Calculated properties

Crystal; Method; Interfacial energy γ [J/m²]
LaTe/ZnO(000-1) interface; r²SCAN; -1.84
Co2Si on CdSe(0001); r²SCAN; 1.35
TiAl2 on AlGaSb2(110); r²SCAN; 1.00
RuSb on Si(110); r²SCAN; -0.12
PdCoO2/ZnSe(110) interface; r²SCAN; -0.75
WSi2/Si(110) interface, with interfacial Ag; r²SCAN; 1.79
Ta2Si on Si(001), with segregated H; r²SCAN; 1.42
PtZn on AlGaN2(10-10); r²SCAN; 1.98
Pd2Ge on N-terminated diamond(001); r²SCAN; 4.29
Rh2Ge/AlN(000-1) interface; r²SCAN; 2.15
MoSi2/Si(111) interface, with interfacial Mg; r²SCAN; 1.61
Hf5Sn3/SiGe(110) interface; r²SCAN; -0.13